crystal; symmetry; theory; remark; heat of formation [eV atom⁻¹]
AlGaIn₂Se₆; P6̄m2; DFT (r2SCAN); doubtful: it includes the strain energy of another functional's geometry; -0.61